[DFT (r2SCAN)] NaCuFe2Se4 (space group Cm): largest altermagnetic band splitting = 0.33 eV, mean altermagnetic spin-splitting energy ⟨ΔE⟩ = 0.080 eV, energy of the lowest non-altermagnetic order relative to the lowest altermagnetic order = 0.3 meV per magnetic atom
[r2SCAN+U] monoclinic MnVO(PO₄) (space group C2/c, no. 15): largest altermagnetic band splitting = 0.33 eV, mean altermagnetic spin-splitting energy ⟨ΔE⟩ = 0.056 eV
[r2SCAN+U] ScCrO3 (space group R3c): largest altermagnetic band splitting = 0.14 eV, energy of the lowest non-altermagnetic order relative to the lowest altermagnetic order = 0.0 meV per magnetic atom
[DFT (r2SCAN)] orthorhombic MgMnCu₂P₂ (space group Pmn2₁, no. 31): largest altermagnetic band splitting = 0.26 eV, mean altermagnetic spin-splitting energy ⟨ΔE⟩ = 0.064 eV, energy of the lowest non-altermagnetic order relative to the lowest altermagnetic order = 2.6 meV per magnetic atom
[DFT (r2SCAN)] tetragonal InOsTcO₆ (space group P4̄2₁m, no. 113): largest altermagnetic band splitting = 0.41 eV, mean altermagnetic spin-splitting energy ⟨ΔE⟩ = 0.086 eV, energy of the lowest non-altermagnetic order relative to the lowest altermagnetic order = 41.9 meV per magnetic atom
[DFT (r2SCAN)] orthorhombic LiScCl₃ (space group Fddd, no. 70): largest altermagnetic band splitting = 0.26 eV, mean altermagnetic spin-splitting energy ⟨ΔE⟩ = 0.092 eV, energy of the lowest non-altermagnetic order relative to the lowest altermagnetic order = 2.2 meV per magnetic atom
[r2SCAN+U+rVV10] orthorhombic ferrous bromide (space group Pnnm, no. 58): largest altermagnetic band splitting = 0.43 eV, mean altermagnetic spin-splitting energy ⟨ΔE⟩ = 0.056 eV, energy of the lowest non-altermagnetic order relative to the lowest altermagnetic order = 13.2 meV per magnetic atom
[DFT (r2SCAN)] monoclinic La₂Cu₂O₅ (space group P2/c, no. 13): largest altermagnetic band splitting = 0.30 eV, mean altermagnetic spin-splitting energy ⟨ΔE⟩ = 0.104 eV, energy of the lowest non-altermagnetic order relative to the lowest altermagnetic order = -13.6 meV per magnetic atom
[r2SCAN+rVV10] Na3MnAgBi2 (space group C2): largest altermagnetic band splitting = 0.23 eV, mean altermagnetic spin-splitting energy ⟨ΔE⟩ = 0.051 eV, energy of the lowest non-altermagnetic order relative to the lowest altermagnetic order = 2.8 meV per magnetic atom
[r2SCAN+U] orthorhombic ScMoO₂(OH)₂ (space group Fdd2, no. 43): largest altermagnetic band splitting = 0.18 eV, mean altermagnetic spin-splitting energy ⟨ΔE⟩ = 0.050 eV, energy of the lowest non-altermagnetic order relative to the lowest altermagnetic order = 1.0 meV per magnetic atom
[DFT (r2SCAN)] monoclinic Y₄Fe₃PdO₁₂ (space group P2₁/c, no. 14): largest altermagnetic band splitting = 0.46 eV, mean altermagnetic spin-splitting energy ⟨ΔE⟩ = 0.155 eV, energy of the lowest non-altermagnetic order relative to the lowest altermagnetic order = 14.8 meV per magnetic atom
[r2SCAN+U+rVV10] KFeCl3 (space group Pnma): largest altermagnetic band splitting = 0.03 eV, mean altermagnetic spin-splitting energy ⟨ΔE⟩ = 0.002 eV, energy of the lowest non-altermagnetic order relative to the lowest altermagnetic order = 0.0 meV per magnetic atom